Simulation summary

[LAK on r²SCAN geometries] amorphous InGaZnO4, O atom (neighbours Ga at 1.88 Å (which has 4 O), In at 2.06 Å (5 O), In at 2.10 Å (5 O); 2.52 Å from the defect) at an O vacancy holding one H (charge -1; as H on metal; the missing O was bonded to 1 In, 1 Ga and 1 Zn; nearest metals In at 1.9 Å, Ga at 2.1 Å, Zn at 2.1 Å, Ga at 2.8 Å and Ga at 3.2 Å) (remark: such values missed their lab check; a learned potential made the glass; it may ionize in a larger cell; metals trap two of the electrons, and in HSE06 such forms are almost never as stable as charge +1): quadrupole coupling C_Q of ¹⁷O = 4.60 MHz, field-gradient asymmetry η = 0.30
[r²SCAN with semicore states] a-In–Ga–Zn–O with cation ratio In:Ga:Zn = 5:1:3, O atom (bonded to 2 In and 2 Zn at 1.95 to 2.20 Å), pristine structure from quench run 4 (remark: such values missed their lab check; a learned potential made the glass): quadrupole coupling C_Q of ¹⁷O = -1.78 MHz
[DFT-r2SCAN] amorphous In-Ga-Zn oxide (In:Ga:Zn = 3:1:2), O atom (bonded to 2 In and 1 Ga; 2.92 Å from the defect) at an O vacancy holding one H (charge +1; as H on metal; the missing O was bonded to 2 In, 1 Ga and 1 Zn; nearest metals Zn at 1.8 Å, In at 2.0 Å, In at 2.1 Å, Ga at 2.8 Å and Ga at 3.5 Å) (remark: such values missed their lab check; a learned potential made the glass): quadrupole coupling C_Q of ¹⁷O = 4.61 MHz, field-gradient asymmetry η = 0.22
[DFT-r2SCAN] amorphous In-Ga oxide (In:Ga = 1:1), O atom (bonded to 1 In and 2 Ga; 3.40 Å from the defect) at an O vacancy holding two H (charge 0; as two H on metals; the missing O was bonded to 2 In and 1 Ga; nearest metals Ga at 1.9 Å, In at 2.1 Å, In at 2.2 Å, Ga at 3.6 Å and In at 3.7 Å) (remark: such values missed their lab check; a learned potential made the glass): quadrupole coupling C_Q of ¹⁷O = 5.46 MHz, field-gradient asymmetry η = 0.34